Computed values

Crystal & Space group & System & Functional & Lowest optical phonon frequency at Γ (imaginary shown as negative) [1/cm] \\
\hline
Re3Si & Pm-3n & - & HISS & -61.07 \\
rhombohedral ZnPt₃CaSr & R3m & under an applied pressure of 10 GPa & PET-OMAD-S (machine-learned potential) & 81.91 \\
tetragonal SnAu₈ & I4/mmm & in the Pt₈Sn lattice & PET-OMat-S (machine-learned potential) & 73.06 \\
monoclinic ZnHgBe₂S₄ & Cm & - & HSE06 & 43.09 \\
rhombohedral TaO₂H & R3m & - & HSE06+D3 & 401.6 \\
rhombohedral ZnAg₃CuHf & R3m & - & PBEsol & -43.13 \\
rhombohedral FeBiO₃ & - & biaxial ε∥ = -2%, (101̄0) plane & PBEsol & 89.77 \\
cubic PdSr₂ & Fm3̄m & - & N12 & 96.77 \\